Compound  Symmetry  Method  Result
Ga7N4P3  R3m, #160  PBEsol  elastic constant C33 264.8 GPa; elastic constant C44 57.48 GPa; Poisson's ratio (Hill average) 0.273; Vickers hardness (empirical estimate) 9.587 GPa
Ti6MoCu  I4/mmm, #139  PBEsol  elastic constant C33 171.3 GPa; elastic constant C44 64.20 GPa; Poisson's ratio (Hill average) 0.331; longitudinal speed of sound in a polycrystal 5.853 km/s; transverse speed of sound in a polycrystal 2.944 km/s; elastic Debye temperature 393.6 K
SrGa2S4  I422  LDA  elastic constant C33 127.8 GPa; elastic constant C44 28.37 GPa; highest zone-centre vibration of the computed cell 402.2 cm⁻¹; Poisson's ratio (Hill average) 0.251; longitudinal speed of sound in a polycrystal 4.727 km/s; transverse speed of sound in a polycrystal 2.727 km/s
V8Ru  I4/mmm, #139  PBEsol  elastic constant C33 334.0 GPa; elastic constant C44 44.99 GPa; Poisson's ratio (Hill average) 0.385; longitudinal speed of sound in a polycrystal 6.311 km/s; transverse speed of sound in a polycrystal 2.732 km/s; elastic Debye temperature 391.7 K
YRhPO  P4/nmm, #129  PBEsol  elastic constant C33 145.0 GPa; elastic constant C44 40.33 GPa; Poisson's ratio (Hill average) 0.309; longitudinal speed of sound in a polycrystal 5.383 km/s; transverse speed of sound in a polycrystal 2.829 km/s; elastic Debye temperature 381.1 K
Ti4GeC2Bi  P-6m2, #187  PBEsol  elastic constant C33 229.0 GPa; elastic constant C44 81.66 GPa; Poisson's ratio (Hill average) 0.256; longitudinal speed of sound in a polycrystal 5.861 km/s; transverse speed of sound in a polycrystal 3.354 km/s; elastic Debye temperature 457.3 K
NbV2  P63/mmc  HSE06  elastic constant C33 310.1 GPa; elastic constant C44 17.25 GPa; Poisson's ratio (Hill average) 0.411
Ta2NbSi2  P4/mbm, #127  PBEsol  elastic constant C33 310.7 GPa; elastic constant C44 147.2 GPa; highest zone-centre vibration of the computed cell 471.1 cm⁻¹; energy of mixing from Nb3Si2 and Ta3Si2 in the P4/mbm structure 15.74 meV/atom; Poisson's ratio (Hill average) 0.266; longitudinal speed of sound in a polycrystal 5.885 km/s
MgHgPbSiP4  I-4  PBEsol  elastic constant C33 93.08 GPa; elastic constant C44 37.41 GPa; highest zone-centre vibration of the computed cell 455.8 cm⁻¹; energy of mixing from MgHgSi2P4 and MgHgPb2P4 in the I-4 structure 3.143 meV/atom; Poisson's ratio (Hill average) 0.310; longitudinal speed of sound in a polycrystal 4.483 km/s
TaWMo2C4  P3m1, #156  PBEsol  elastic constant C33 883.9 GPa; elastic constant C44 234.9 GPa; Poisson's ratio (Hill average) 0.242; longitudinal speed of sound in a polycrystal 7.446 km/s; transverse speed of sound in a polycrystal 4.342 km/s; elastic Debye temperature 655.8 K
HfZn8  I4/mmm  PBEsol  elastic constant C33 159.3 GPa; elastic constant C44 60.61 GPa; Poisson's ratio (Hill average) 0.359
PdCoIn4  P4/mmm, #123  r2SCAN  elastic constant C33 137.7 GPa; elastic constant C44 33.29 GPa; Poisson's ratio (Hill average) 0.339; longitudinal speed of sound in a polycrystal 4.071 km/s; transverse speed of sound in a polycrystal 2.010 km/s; elastic Debye temperature 245.2 K
Ca2AgInSe4  I-42m, #121  N12  elastic constant C33 45.26 GPa; elastic constant C44 3.96 GPa; highest zone-centre vibration of the computed cell 210.4 cm⁻¹; Poisson's ratio (Hill average) 0.438; longitudinal speed of sound in a polycrystal 3.302 km/s; transverse speed of sound in a polycrystal 1.101 km/s
PdNi2Sn  P4/mmm, #123  HSE06  elastic constant C33 236.3 GPa; elastic constant C44 92.70 GPa; Poisson's ratio (Hill average) 0.315
Mg2Sc3Pd4  P-3m1, #164  PBEsol  elastic constant C33 151.3 GPa; elastic constant C44 17.55 GPa; Poisson's ratio (Hill average) 0.402; longitudinal speed of sound in a polycrystal 4.335 km/s; transverse speed of sound in a polycrystal 1.755 km/s; elastic Debye temperature 228.9 K
LiRuO3  R3c, #161  PBEsol  elastic constant C33 260.4 GPa; elastic constant C44 105.1 GPa; Poisson's ratio (Hill average) 0.269; longitudinal speed of sound in a polycrystal 7.197 km/s; transverse speed of sound in a polycrystal 4.045 km/s; elastic Debye temperature 633.9 K
Ta2Cr2O11  R-3m  rVV10  elastic constant C33 24.72 GPa; elastic constant C44 39.12 GPa; Poisson's ratio (Hill average) 0.186
RhPCl2  P3m1, #156  vdW-DF2  elastic constant C33 45.96 GPa; elastic constant C44 6.54 GPa; Poisson's ratio (Hill average) 0.301
LaPtRhGe2  P4/nmm, #129  PBEsol  elastic constant C33 189.8 GPa; elastic constant C44 66.21 GPa; Poisson's ratio (Hill average) 0.330; longitudinal speed of sound in a polycrystal 4.581 km/s; transverse speed of sound in a polycrystal 2.305 km/s; elastic Debye temperature 290.5 K
Nb6MoRu  I4/mmm, #139  PBEsol  elastic constant C33 346.9 GPa; elastic constant C44 73.93 GPa; Poisson's ratio (Hill average) 0.327; longitudinal speed of sound in a polycrystal 5.894 km/s; transverse speed of sound in a polycrystal 2.990 km/s; elastic Debye temperature 390.9 K
Au2Cu3  R-3m  PBEsol  elastic constant C33 267.1 GPa; elastic constant C44 35.38 GPa; Poisson's ratio (Hill average) 0.362; longitudinal speed of sound in a polycrystal 4.009 km/s; transverse speed of sound in a polycrystal 1.865 km/s; elastic Debye temperature 256.0 K
Ta7Mo  R-3m, #166  PBEsol  elastic constant C33 319.9 GPa; elastic constant C44 73.09 GPa; Poisson's ratio (Hill average) 0.351; longitudinal speed of sound in a polycrystal 4.366 km/s; transverse speed of sound in a polycrystal 2.091 km/s; elastic Debye temperature 270.6 K
YGa2  P6/mmm, #191  r2SCAN  elastic constant C33 126.5 GPa; elastic constant C44 59.57 GPa; Poisson's ratio (Hill average) 0.194; longitudinal speed of sound in a polycrystal 5.239 km/s; transverse speed of sound in a polycrystal 3.230 km/s; elastic Debye temperature 385.7 K
Hf3N  P6_322, #182  PBEsol  elastic constant C33 297.8 GPa; elastic constant C44 83.80 GPa; Poisson's ratio (Hill average) 0.282; longitudinal speed of sound in a polycrystal 4.520 km/s; transverse speed of sound in a polycrystal 2.492 km/s; elastic Debye temperature 321.6 K
Y3PSe2  P-3m1, #164  PBEsol  elastic constant C33 126.8 GPa; elastic constant C44 74.19 GPa; Poisson's ratio (Hill average) 0.258; longitudinal speed of sound in a polycrystal 5.280 km/s; transverse speed of sound in a polycrystal 3.015 km/s; elastic Debye temperature 352.3 K
NiAgCu4Al2  R3m, #160  PBEsol  elastic constant C33 277.7 GPa; elastic constant C44 33.47 GPa; Poisson's ratio (Hill average) 0.400; longitudinal speed of sound in a polycrystal 4.989 km/s; transverse speed of sound in a polycrystal 2.036 km/s; elastic Debye temperature 295.6 K
GaGe2Sb  I-42d, #122  r2SCAN  elastic constant C33 97.16 GPa; elastic constant C44 49.23 GPa; Poisson's ratio (Hill average) 0.219; Vickers hardness (empirical estimate) 6.017 GPa; longitudinal speed of sound in a polycrystal 4.543 km/s; transverse speed of sound in a polycrystal 2.724 km/s
Zr2MnRh  P4/mmm, #123  PBEsol  elastic constant C33 300.4 GPa; elastic constant C44 47.14 GPa; Poisson's ratio (Hill average) 0.340; longitudinal speed of sound in a polycrystal 5.506 km/s; transverse speed of sound in a polycrystal 2.711 km/s; elastic Debye temperature 357.4 K
BiTeS2O  P4/nmm, #129  PBEsol  elastic constant C33 117.9 GPa; elastic constant C44 17.39 GPa; Poisson's ratio (Hill average) 0.339; longitudinal speed of sound in a polycrystal 4.112 km/s; transverse speed of sound in a polycrystal 2.027 km/s; elastic Debye temperature 248.4 K
CaY2GaO  P4/mmm, #123  r2SCAN  elastic constant C33 147.6 GPa; elastic constant C44 55.13 GPa; Poisson's ratio (Hill average) 0.209; longitudinal speed of sound in a polycrystal 5.691 km/s; transverse speed of sound in a polycrystal 3.450 km/s; elastic Debye temperature 413.1 K
CaRu2GeAs  I4mm, #107  PBEsol  elastic constant C33 166.4 GPa; elastic constant C44 51.87 GPa; Poisson's ratio (Hill average) 0.282; longitudinal speed of sound in a polycrystal 5.261 km/s; transverse speed of sound in a polycrystal 2.900 km/s; elastic Debye temperature 369.4 K
Ca6NiAs2  P-62m, #189  PBEsol  elastic constant C33 67.89 GPa; elastic constant C44 22.97 GPa; Poisson's ratio (Hill average) 0.275; longitudinal speed of sound in a polycrystal 4.701 km/s; transverse speed of sound in a polycrystal 2.621 km/s; elastic Debye temperature 294.4 K